First-principles data

Crystal; Space group; Functional; Mass density [g/cc]; Energy above the convex hull of competing phases [meV atom⁻¹]; Total DOS at the Fermi energy [per eV per atom]; measured
V2O3F; P21; r²SCAN+U; 4.53; 26; 0.12; V2O3F (rutile, P42/mnm): density = 4.57 g/cm³ (X-ray density, X-ray cell)